Calculated properties

ωB97X-D3(BJ) run on gaseous In(OEt), name: ethoxoindium finished: net Hirshfeld charge on the In atom = 0.36 e, Hirshfeld charge on the ethoxy ligand = -0.36 e
ωB97X-D3(BJ) run on gaseous InMeF(dmp)⁺, doublet, cation of: (3-dimethylaminopropyl)fluoro(methyl)indium finished: net Hirshfeld charge on the In atom = 0.70 e, methyl ligand Hirshfeld charge q(Me) = -0.02 e, net Hirshfeld charge on the F atom = -0.34 e, Hirshfeld charge on the 3-dimethylaminopropyl ligand = 0.65 e, unpaired spin population on indium from Hirshfeld analysis = 0.12, integrated Hirshfeld spin density on the methyl group = 0.06
ωB97X-D3(BJ) run on gaseous InH2F⁺, doublet, rearranged, cation of: fluorodihydridoindium finished: net Hirshfeld charge on the In atom = 0.82 e, minimum Hirshfeld atomic charge q(H) = 0.01 e, max. Hirshfeld charge on one H atom = 0.29 e, net Hirshfeld charge on the F atom = -0.13 e, unpaired spin population on indium from Hirshfeld analysis = 0.64, lowest Hirshfeld atomic spin density among the H atoms = 0.00
ωB97X-D3(BJ) run on gaseous InMe(SiH3), name: methyl(silyl)indium finished: net Hirshfeld charge on the In atom = 0.32 e, methyl ligand Hirshfeld charge q(Me) = -0.19 e, q_Hirshfeld(SiH3) = -0.12 e, unpaired spin population on indium from Hirshfeld analysis = 0.69, integrated Hirshfeld spin density on the methyl group = 0.12, Hirshfeld spin population (N_α − N_β) of the SiH₃ moiety = 0.19
ωB97X-D3(BJ) run on gaseous InF(OH)⁺, singlet, cation of: fluoro(hydroxo)indium finished: net Hirshfeld charge on the In atom = 1.29 e, net Hirshfeld charge on the F atom = -0.22 e, sum of Hirshfeld atomic charges over the OH ligand = -0.07 e
ωB97X-D3(BJ) run on gaseous InCl2(OCH2CF3)⁻, doublet, anion of: dichloro(2,2,2-trifluoroethoxo)indium finished: net Hirshfeld charge on the In atom = 0.32 e, minimum Hirshfeld atomic charge q(Cl) = -0.41 e, max. Hirshfeld charge on one Cl atom = -0.40 e, Hirshfeld charge on the 2,2,2-trifluoroethoxo ligand = -0.51 e, unpaired spin population on indium from Hirshfeld analysis = 0.69, lowest Hirshfeld atomic spin density among the Cl atoms = 0.10
ωB97X-D3(BJ) run on gaseous InMe2(OAc)⁺, doublet, cation of: (acetato)dimethylindium finished: net Hirshfeld charge on the In atom = 0.82 e, least positive Hirshfeld group charge among the methyl ligands = 0.04 e, maximum Hirshfeld charge on a single methyl ligand = 0.25 e, Hirshfeld charge on the acetato ligand = -0.11 e, unpaired spin population on indium from Hirshfeld analysis = 0.13, minimum Hirshfeld spin population on a single methyl ligand = 0.09
ωB97X-D3(BJ) run on gaseous InH(NH2)⁻, singlet, anion of: amidohydridoindium (remark: a structure keeps a stray imaginary mode) finished: net Hirshfeld charge on the In atom = -0.28 e, Hirshfeld charge on the terminal H atom bonded to the central In = -0.29 e, Hirshfeld charge on the NH2 ligand = -0.43 e
ωB97X-D3(BJ) run on gaseous InBr3(SMe2)⁺, doublet, in loosely held pieces, cation of: tribromo(dimethyl sulfide)indium (remark: DFT may falsely share the charge between the ion's pieces) finished: net Hirshfeld charge on the In atom = 0.60 e, minimum Hirshfeld atomic charge q(Br) = -0.13 e, max. Hirshfeld charge on one Br atom = -0.07 e, unpaired spin population on indium from Hirshfeld analysis = 0.01, lowest Hirshfeld atomic spin density among the Br atoms = 0.00, highest Br Hirshfeld spin population = 0.24